crystal	space group	theory	result
HfSn2SiO8	Pmmm	DFT-r2SCAN	volume 11.2 Å³ per atom
Ba2ScNbO6	Amm2	mBJ	hole mass (harmonic mean over directions) 1.957 m_e